Simulation summary

harmonic transition-state theory on RPBE//rev-vdW-DF2 predicts that SiH₃N(CH₃)₂* → SiH₂N(CH₃)₂* + H* on Cl-precovered, Si-terminated Mo₃Si(110) (8.9 Cl/nm²) (periodic surface cell of 1.35 square nanometres) (remark: the layer rearranges into a higher form than its reference, and a lower one may exist; may be too fast, as any rise to the separated fragments isn't counted) has a log10(reaction probability per collision from the gas) at 300 °C, site blocking by the layer ignored of -31.4.

DD-PBE0 on HSE06 geometries predicts that the Sn–N complex (Sn_Hf–Nᵢ) in monoclinic HfO₂ [P2₁/c, monoclinic] (charge +2, spin 1/2, about C1 symmetry, nucleus: O with 4 Hf at 2.08 to 2.25 Å, 2.41 Å from the atom with the most spin) has an isotropic hyperfine parameter a for ¹⁷O of -11.8 MHz, an axial component of the ¹⁷O hyperfine tensor, (A∥ − A_iso)/2 of -3.41 MHz, a ¹⁷O NQCC of -1.16 MHz and a Voronoi spin population of the atom of 0.018 electrons.

transition-state theory on rev-vdW-DF2//r²SCAN+rVV10 predicts that the reaction CH3* + H* → CH4(g) (recombinative desorption) at two top atoms that face each other across a trough (Ga-CH3 and P-H) on (110) surface of GaP, otherwise clean (computational cell spanning 1.25 nm^2) (remark: r2SCAN+rVV10 missed its lab check on barriers) has a log10 of the barrier-crossing rate constant (k in s⁻¹) at 400 °C of 3.3, a log10 of the barrier-crossing rate constant (k in s⁻¹) at 550 °C of 4.9 and a log10 of the barrier-crossing rate constant (k in s⁻¹) at 700 °C of 6.0.

rev-vdW-DF2 predicts that Mo(CO)₅(ads) → Mo(CO)₄(ads) + CO(ads) on Mo₅Si₃(110) with Si termination (remark: this method missed its lab check; a ligand is bound by another atom than usual) has an activation energy from the adsorbed reactant of 0.77 eV.

rev-vdW-DF2 gives H2O2 adsorbed on Ir(111) precovered with 7.8 Cl per nm² (1.03 nm² cell) (remark: this method missed its lab check on clean surfaces; the layer rearranges into a higher form than its reference, and a lower one may exist; the search may have missed a lower arrangement of the layer) an adsorption energy (negative values indicate binding) of -0.60 eV and an adsorption energy difference from the bare surface (positive if weaker) of 0.06 eV.

r²SCAN+rVV10 predicts that the reaction GeCl3* → GeCl2* + Cl* (decomposition of an adsorbed fragment; the group's Cl moves to a surface Ge atom that is two bonds from its site, and its Ge atom bonds to a surface Ge atom that is bonded to its site) at neighbouring atoms of two dimers in one row (Ge-GeCl3 and Ge-Cl) on otherwise uncovered germanium (001) surface with 2×1 periodicity (2.56 nm² simulation cell) (remark: this method missed its lab check on barriers; other bonds change too; the forward barrier counts from a state in which a bond has already changed; the surface rearranged as it relaxed) has an E_act, measured from the start of the reaction coordinate of 1.35 eV and a reverse reaction barrier of 0.42 eV.

RPBE//rev-vdW-DF2 predicts that HCO adsorbed on the Ru(101̄5) surface with 1.8 preadsorbed Cp ligands per nm² (periodic surface cell of 1.69 square nanometres) (remark: the same calculation in rev-vdW-DF2 missed its lab check on clean surfaces) has a formation energy (gas-phase references: CH₄, H₂O, H₂) of 1.71 eV.

r2SCAN predicts that an O atom (bonded to 3 Ga; 3.91 Å from the defect) at an O vacancy (charge +2; the missing O was bonded to 3 Ga; nearest metals Ga at 1.8 Å, Ga at 2.3 Å, Ga at 2.4 Å, Ga at 2.5 Å and In at 3.5 Å) in a-InGaO (In:Ga = 1:5) (remark: such values missed their lab check; a learned potential made the glass; the sign means little, as η is near 1) has a C_Q (e²qQ/h) of ¹⁷O of 4.52 MHz and a quadrupolar asymmetry parameter ηQ of 0.94.

LC-ωPBE-D3(BJ)/SMD//B3LYP-D4 predicts that the aqueous cleavage of the Si-Si bond of SiH(OSiH3)2-SiH3 (a cluster model of silicon's native oxide) by acid hydrolysis with H3O⁺ (3 further explicit waters, etchant at 1 mol/L, an alternative to the lowest path found, direct path with no adduct) (remark: this method missed its lab check; probably too high, as the hydronium must stay beside the bond) has a free energy of activation ΔG_act (25 °C, max. rise from reactants or any prior minimum) of 173.6 kJ/mol.

DD-PBE0 on HSE06 geometries predicts that the C–Hf complex (CO–HfZr) in monoclinic ZrO₂ (charge -1, spin 1/2, on the O site with 4 Zr at a mean 2.21 Å, about C1 symmetry, nucleus: Zr with 6 O at 2.05 to 2.31 Å and 1 C at 2.27 Å, 2.27 Å from the atom with the most spin) (remark: this charge is never the stable one) has a ⁹¹Zr quadrupole coupling constant CQ of -22.2 MHz and a Voronoi spin population of the atom of 0.093 electrons.

HSE06 predicts that a near-interface Ge dangling bond backed by three Ge, GeO₂ on Ge(001) (1.5 Å into the Ge from interface 2, total charge 0, reaction: Ge• + H2 → Ge-H + H) (remark: one path at one site in one model; not checked against measurements) has a reaction energy ΔEr with non-interacting reactants and non-interacting products of 1.72 eV.

r²SCAN+rVV10+SOC gives the Ti adatom on free-standing monolayer SnSe (puckered) (remark: the same atoms are lower as another defect; an unsure charge correction; such values missed their lab check) a double donor level (2+/+) above Ev of 0.26 eV, a double donor level (2+/+) below Ec of 1.04 eV, an ε(+2/+1) vs. vacuum of -4.39 eV, a double acceptor level (-/2-) above Ev of 1.43 eV, a double acceptor level (-/2-) below Ec of -0.13 eV and an ε(-1/-2) vs. vacuum of -3.22 eV.

r²SCAN+rVV10 predicts that Zr(NEtMe)4 adsorbed on Si(111), with one Cl on each top Si atom (coverage 0.65 per nm², intact) (remark: the gap nearly closes, so it's sensitive to the cell and method) has a closest nonbonded contact between adsorbate H and surface Cl of 2.76 Å, a largest Zr-N bond length change, adsorbed minus free molecule of 0.026 Å and a largest C-H bond length change, adsorbed minus free molecule of -0.010 Å.

ωB97M-V/SMD//B3LYP-D4 gives Ge–Si bond cleavage in GeH(SiH₃)(OH)-SiH₃ (a cluster model of SiGe) by aqueous F⁻ in the presence of NH₄⁺ (3 more waters included explicitly, 1 mol dm⁻³ etchant with its components already associated, proceeds directly with no adduct) (remark: this method missed its lab check; the change with temperature is unreliable; rough, as its top isn't a saddle; ωB97M-V's barriers for Ge and SiGe are far above those from measured etch rates) a free energy of activation ΔG_act (80 °C, max. rise from reactants or any prior minimum) of 145.2 kJ/mol and a log10 of the Eyring rate constant per bond (s⁻¹) at 80 °C and 1 M preassociated etchant of -8.6.

HSE06 gives the S–vacancy complex (SAs–VGa) in zinc-blende GaAs [F4̄3m, cubic] (lowest-energy configuration for each charge state) a lowest principal value of the elastic dipole tensor for q = -1, EF = E_VBM (positive = expansive) of -11.4 eV, a middle of the three eigenvalues of the elastic dipole P, charge state q = -1, Fermi level pinned at the VBM, P > 0 for expansion of -6.2 eV and a highest elastic dipole principal value for the defect with charge -1, Fermi level at the top of the valence band (expansion positive) of -3.0 eV.

rev-vdW-DF2 gives MoCl₄ adsorbed on the silicon-terminated (112) face of tetragonal MoSi₂ already covered with 8.1 chlorine atoms per square nanometer (periodic surface cell of 1.24 square nanometres) (remark: the surface itself rearranges; the layer has a lower arrangement that the search missed; may include a further rebuilding of the surface) a q_Bader(ads) of 0.05 e, a ΔΦ_ads of -0.17 eV and a top harmonic vibrational frequency of the adsorbed species of 423 cm^-1.

r²SCAN+rVV10//rev-vdW-DF2 gives the reaction Ni(tmeda)Cl* + AlH(CH3)2Cl* → Ni(tmeda)(CH3)Cl* + AlH(CH3)Cl* on Al-terminated Ni2Al3(10-11) (tmeda: tetramethylethylenediamine) (remark: this method puts whole depositions too far uphill; a bond is so stretched that an adsorbate may be little more than its pieces) an energy change of the surface reaction, each species adsorbed on its own of 0.32 eV.

r²SCAN on HSE06 geometries predicts that the La–N complex (LaZr–NO) in ordered Hf₀.₅Zr₀.₅O₂ [Pc, monoclinic] (polar orthorhombic phase, Hf and Zr in alternate (001) planes, charge +1, spin 1/2, on the O site with 2 Hf and 2 Zr at a mean 2.19 Å, about C1 symmetry, nucleus: O with 2 Zr at 2.01 to 2.24 Å and 1 Hf at 2.10 Å, 2.63 Å from the atom with the most spin) (remark: in a test radical the isotropic part was over 25% off the all-electron value) has an isotropic hyperfine parameter a for ¹⁷O of -7.80 MHz and an axial component of the ¹⁷O hyperfine tensor, (A∥ − A_iso)/2 of -5.04 MHz.

RPBE predicts that W–vacancy pair on the Si sublattice in WSi₂ [I4/mmm, tetragonal] (remark: not checked against measurements; uses lower magnetic states in which it wasn't relaxed; may not be converged with the cell's size) has a binding energy of the complex for Si vacancy and W on Si's site (energy released on pairing) of 1.64 eV.

rev-vdW-DF2 gives the band of the Si-O stretch of OH bonded to Si (3 modes per cell) at the reacting site before the step O-H* + Si(nPr)(OMe)3 → O-Si(nPr)(OMe)2* + MeOH on amorphous SiO2 with 4.1 OH per nm² (1.5 nm² cell) (remark: one small patch, and a learned potential made the glass) an average bond length for the stretching mode of 1.641 Å.

ωB97M-V/C-PCM//B3LYP-D4 predicts that the aqueous cleavage of the Si-H bond of SiH2(GeH3)-H (a cluster model of SiGe) by OH⁻ with N(CH3)4⁺ (3 further explicit waters, etchant at 1 mol/L, its parts already together, associative path) (remark: this method missed its lab check) has a free energy of activation ΔG_act (25 °C, max. rise from reactants or any prior minimum) of 58.5 kJ/mol and a log10 of the Eyring rate constant per bond (s⁻¹) at 25 °C and 1 M preassociated etchant of 2.5.

PBEsol on r²SCAN geometries predicts that an extra Y atom in amorphous Cu50Ta50 (relaxed from the largest voids, mean over sites) (remark: not checked against measurements; a learned potential made the glass) has an E_sol vs. bulk Y of 0.81 eV.

r²SCAN+rVV10 gives a Si atom (in C3H9Si; bonded to 3 C, and to F of the surface) of reacted SiMe3Cl (split into C3H9FSi (with F from the slab, with no bond to the surface) and Cl (on Zn)) on fluorinated wurtzite ZnO(0001), with 5.6 bridging F per nm² (0.92 nm⁻² coverage) (remark: the slab has an unscreened polarization field; other products may be lower) a d_min(Si–C) of 1.85 Å, a longest Si–C bond of 1.86 Å, an adsorbate–substrate bond distance d(Si–F) of 1.66 Å and a Δz above the uppermost heavy atom of the adsorbate-free surface of 2.2 Å.

HISS predicts that aluminum vacancy (V_Al) in the vicinity of the Al₂O₃/Al₀.₂₅Ga₀.₇₅N(0001) interface (depth 6.0 Å in Al₀.₂₅Ga₀.₇₅N, interface 1 = Ga-polar (0001) Al₀.₂₅Ga₀.₇₅N meeting Al₂O₃, 4 N nearest neighbours) (remark: one site in one model; the same calculation in HSE06 missed its lab check) has a U_eff (q = -1) of 0.67 eV and a U_eff (q = -2) of 0.44 eV.